Calculated properties

DFT-PBE predicts that La2O2Se (P-3m1) (-3% biaxial strain parallel to (0001)) has an energy relative to the unstrained structure of 21.08 meV/atom and an average in-plane stress (σxx + σyy)/2 (tensile > 0) of -5.590 GPa.
MACE-MPA-0+D3(BJ) (machine-learned potential) predicts that In3GaAl2N6 (P3m1) (-2% [0001] uniaxial strain) has an energy relative to the unstrained structure of 3.728 meV/atom and a uniaxial stress (+ tensile, − compressive) of -4.369 GPa.